DFT results

crystal; space group; functional; maximum spin magnetic moment on a single atom [μ_B]
orthorhombic K2FeSn2O6; C2221; PBE+U; 3.720